DFT-r2SCAN gives MgNi2Sb (No. 225) a shear modulus μ of 46 GPa and a modulus of elasticity in tension of 123 GPa.
the study of adsorption in HSE06+D4 (starting from r2SCAN's structures) gives scheelite-type silver pertechnetate(213) surface an adsorption energy E_ads of CO calculated using HSE06 with the D4 dispersion correction of -0.49 eV.
DFT-r2SCAN predicts that LiPd72Si23 (No. 1) has a mean atomic volume of 14.5 Å^3/atom.
DFT-HSE06 predicts that Ba3Si4P6 (P21/m) has a calculated energy band gap of 1.07 eV.
the study of a defect (r2SCAN, against HSE06's band edges) gives substitutional Cu on the Sn site in ZrSnO4 (No. 65) a defect formation energy at mid-gap under the most favorable growth conditions of 2.20 eV.
DFT-r2SCAN gives the (210) surface of HfPtZn (Pnma) a surface formation energy of 1.55 J/m².
DFT-HSE06 gives tetragonal scheelite BiVO4 (I41/a) a calculated direct gap Eg^dir of 3.37 eV and a calculated SOC-corrected band gap of 3.10 eV.
DFT-r2SCAN gives a neutral vacancy on the O sublattice in ilmenite-type magnesium metastannate (No. 148) (oxygen chemical potential at its upper limit) a formation energy of 4.63 eV.